First-principles data

compound & symmetry & system & theory & remark & result & measured \\
\hline
K$_{4}$(CO$_{3}$)$_{2}$·3H$_{2}$O & No. 15 & - & r²SCAN and r²SCAN+rVV10 & - & electronic permittivity 2.29; ionic permittivity 4.09; refractive index 1.51; birefringence 0.036; reflectance below the gap 0.042; electronic polarisability 17.3 Å³ per formula unit & refractive index = 1.483 (at 589 nm, middle principal value) \\
BaCaCo$_{2}$F$_{8}$ & No. 2 & - & r²SCAN+U & - & rms displacement at 298 K (Co, a) 0.112 Å; rms displacement at 298 K (Co, b) 0.099 Å; rms displacement at 298 K (Co, c) 0.094 Å; rms displacement at 298 K (F, a) 0.131 Å; rms displacement at 298 K (F, b) 0.131 Å; rms displacement at 298 K (F, c) 0.120 Å & - \\
Rb2AgNbSe4 & Fddd & - & r²SCAN+rVV10 and r²SCAN & - & strongest infrared line 310 cm-1; strongest infrared line's intensity 260 km/mol; total infrared intensity 648 km/mol; highest polar longitudinal frequency 325 cm-1 & - \\
Zn$_{3}$Ga$_{2}$Se$_{6}$ & No. 146 & - & r2SCAN & - & highest polar longitudinal frequency 271 cm-1 & - \\
RbDy$_{2}$CuSe$_{4}$ & No. 63 & 300 K & r²SCAN+rVV10 & - & frequency below which heat is carried (50%) 36 cm-1; frequency below which heat is carried (90%) 79 cm-1 & - \\
ordered Mg$_{0.5}$Hg$_{0.5}$Se & No. 31 & holes & r²SCAN + spin-orbit coupling & The undoped crystal's own electrons and holes change the coefficient by 10 μV/K or more up to 10¹⁸ per cm³ at 900 K, and the second set's often at heavier doping and lower temperature too. Those values hang on the gap, and on giving electrons and holes the same relaxation time. r2SCAN usually makes a gap too narrow. HSE06 gives these bands a gap of 1.28 eV & Seebeck coefficient at 600 K (doping 1e+18 per cm³) 563 μV/K; Seebeck coefficient at 600 K (doping 1e+19 per cm³) 368 μV/K; Seebeck coefficient at 600 K (doping 1e+20 per cm³) 188 μV/K; Seebeck coefficient at 600 K (doping 1e+21 per cm³) 73 μV/K & - \\
Mg$_{3}$PdO$_{2}$(BO$_{3}$)$_{2}$ & No. 12 & - & r2SCAN & - & rms displacement at 298 K (Mg, a) 0.073 Å; rms displacement at 298 K (Mg, b) 0.072 Å; rms displacement at 298 K (Mg, c) 0.069 Å; rms displacement at 298 K (Pd, a) 0.051 Å; rms displacement at 298 K (Pd, b) 0.051 Å; rms displacement at 298 K (Pd, c) 0.050 Å & - \\
Ge$_{2}$SbSe$_{3}$ & No. 11 & 300 K & r²SCAN+rVV10 & metallic, and in good metals electrons carry most of the heat; the lattice part leaves out scattering by electrons, so may be too high & lattice thermal conductivity within one 100 nm grain (a) 0.54 W/(m K); lattice thermal conductivity within one 100 nm grain (b) 3.0 W/(m K); lattice thermal conductivity within one 100 nm grain (c) 0.53 W/(m K) & - \\